First-principles data

[r²SCAN on HSE06 geometries] AlN, substitutional carbon on the nitrogen site, charge +2, spin 1/2, about Cs symmetry, nucleus: Al with 3 N at 1.84 to 1.89 Å and 1 C at 2.30 Å, 2.3 Å from the atom with the most spin, mean of 2 alike (remark: this charge is never the stable one; the ground state is unsure; the isotropic part lacks core polarization): ²⁷Al isotropic hyperfine coupling constant = 28.1 MHz, ²⁷Al dipolar hyperfine coupling b (A_∥ = a_iso + 2b) = 7.86 MHz
[transition-state theory on rev-vdW-DF2//r²SCAN+rVV10] hydroxylated monoclinic ZrO2(-111), with 4.5 bridging OH per nm², carrying the product of O-H* + MoO2Cl2 → O-MoO2Cl* + HCl, reaction MoO2Cl* + H2 → (MoO2Cl·H2)* (with its H-H bond parted), 1.33 nm² cell, gas at 10 Pa (remark: not checked against measurements; a structure isn't fully relaxed; the precursor's own reaction is doubtful; the product can fall back, so it assumes a further step that takes 1 s; with estimated vibrations): log10 of the net rate per site in s⁻¹ at 150 °C, ignoring competing reactions = -18.8, log10 of the net rate per site in s⁻¹ at 250 °C, ignoring competing reactions = -15.9, log10 of the net rate per site in s⁻¹ at 350 °C, ignoring competing reactions = -15.2, log10 of the net rate per site in s⁻¹ at 450 °C, ignoring competing reactions = -14.7
[r²SCAN+rVV10] wurtzite Al0.67Sc0.33N with Si on 18.8% of the cation sites and compensating vacancies on 6.25% of the cation sites, stress-free, one quasi-random Al20Sc16Si9N48 cell: crystal density = 3.363 g/cm3, effective IR-active phonon frequency for E ⊥ c = 604 1/cm, effective polar phonon frequency along c = 449 1/cm
[r²SCAN] NbLiO3 in No. 161, LiNbO3-type crystal, [0001] compressive loading, cell otherwise free to relax (remark: past the first instability in r2SCAN): E_strain at 18% compressive strain = 243.5 meV atom⁻¹, E_strain at 20% compressive strain = 302.4 meV atom⁻¹, E_strain at 22% compressive strain = 367.3 meV atom⁻¹, E_strain at 24% compressive strain = 437.6 meV atom⁻¹, E_strain at 26% compressive strain = 512.1 meV atom⁻¹, E_strain at 26.5% compressive strain = 531.1 meV atom⁻¹
[RPBE ΔSCF on r²SCAN+rVV10 geometries] bare CoSi2(111), ending in a Si-Co-Si trilayer, C atom (bonded to H and 2 C, and to Co of the surface; one of 2 alike) of intact adsorbed CpH, coverage 0.91 per nm² (remark: not checked against measurements): core-level C 1s binding-energy shift (relative to C bonded to H and 2 C in gaseous CpH, 1.35 and 1.46 Å from its heavy neighbours, after adding the adsorbate-free surface's work function) = -1.18 eV
[transition-state theory on rev-vdW-DF2//r²SCAN+rVV10] amorphous Si2N2O with surface coverages of 1.7 nm⁻² for NH2, 3.4 nm⁻² for OH and 3.4 nm⁻² for NH, methylsilane adsorbed, 1.18 nm² supercell (remark: not checked against measurements; one patch of a glass that a learned potential made; the slab has a lower form): activation energy for molecular desorption from the Arrhenius equation at 250 °C = 0.24 eV, log10 of the molecular desorption rate constant in s⁻¹ at 150 °C = 12.2, log10 of the molecular desorption rate constant in s⁻¹ at 250 °C = 12.7, log10 of the molecular desorption rate constant in s⁻¹ at 350 °C = 13.1
[rev-vdW-DF2] CF3CHCHC(CF3)O on Al-terminated θ-CuAl2(001): vibrational zero-point energy change accompanying adsorption = -0.02 eV, net charge of the adsorbed species by Bader analysis = -2.92 e, work function change upon adsorption at one adsorbate per 1.83 nm² = 0.77 eV, ω_max of the adsorbate (harmonic) = 2967 1/cm
[r²SCAN] amorphous indium gallium zinc oxide with an atomic ratio of In:Ga:Zn = 4:2:3, In atom (bonded to 5 O; 3.10 Å from the defect) at interstitial H (charge +1; as a hydroxyl; nearest metals Zn at 2.5 Å, In at 2.6 Å, In at 2.9 Å, In at 3.1 Å and Ga at 3.2 Å) (remark: such values missed their lab check, which had only other elements; a learned potential made the glass): nuclear quadrupole interaction constant C_Q(¹¹⁵In) = -329 MHz, asymmetry parameter η of the electric field gradient tensor = 0.22
[HSE06 (relaxed in HSE06)] interstitial oxygen in amorphous In2O3, peroxo species when q = 0, r(O–In) = 2.17, 2.46, 2.46 Å and, for the partner atom, r(O′–In) = 2.12, 2.22 Å (remark: a learned potential made the glass; not checked against measurements, and a related check on crystals missed; one site in one model; includes a lasting rearrangement of the glass): defect correlation energy U_eff = -0.90 eV
[HSE06-D3(BJ)//r²SCAN+rVV10] β-Si3N4(0001) with 6.0 NH2 and 6.0 NH per nm², etch step (*N)2(*NH)SiBr + H2O(g) → (*N)2SiBr(OH)···*NH2 (H2O adding across the Si-N back bond (to *NH)), 1.50 nm² cell (remark: not checked against measurements): energy of adsorption before reaction (negative = favourable) = -0.48 eV
[optB88-vdW//rev-vdW-DF2] beta-PtO2 (remark: not checked against measurements): harmonic ΔG of formation from Pt(s) + O2(g) at 200 °C and 1 bar O2 = -0.342 eV per atom, harmonic ΔG of formation from Pt(s) + O2(g) at 300 °C and 1 bar O2 = -0.275 eV per atom, harmonic ΔG of formation from Pt(s) + O2(g) at 400 °C and 1 bar O2 = -0.209 eV per atom
[HSE] Pca2₁ ZrO2 with 12.5% Sc on cation sites and 6.25% F on anion sites, 0 GPa, Zr28Sc4O60F4 quasirandom supercell, single configuration, single domain, 1-axis on the long axis, 3-axis on the polarization vector as defined from cubic fluorite (remark: not checked against measurements): piezoelectric modulus e33 = -1.13 C m⁻², piezoelectric modulus e31 = -1.84 C m⁻², piezoelectric modulus e32 = -1.62 C m⁻², piezoelectric modulus e15 = -0.37 C m⁻², piezoelectric modulus e24 = 0.50 C m⁻²